DFT results

## Ir2Co3PtAl2 (Pmmm), -1% biaxial strain in the (001) plane
DFT-PBEsol results
density of states within about 0.2 eV of the Fermi energy: 1.153 states/eV per atom
near-E_F spin polarization: -28.91 %
maximum local spin moment: 1.487 μB
energy relative to the unstrained structure: 1.967 meV per atom
average of the two in-plane principal stresses (tension taken as positive): -2.707 GPa

## BeCd2SSe2 (Cm)
hybrid DFT (HSE06) results
average volume per atom: 23.3 Å³/atom

## Al3In2N2Sb3 (Cm)
PET-OMat-S (machine-learned potential) results
polycrystalline shear modulus in the Voigt-Reuss-Hill approximation: 31.49 GPa
polycrystalline Young's modulus (Hill): 81.07 GPa
ν_VRH: 0.287
aggregate compressional wave velocity V_P: 4.561 km/s
polycrystalline shear wave velocity: 2.492 km/s
Debye temperature from elastic wave velocities: 290.7 K

## Ba2PtCuAl4 (Amm2)
DFT (LDA) results
density of states within about 0.2 eV of the Fermi energy: 0.527 states/eV per atom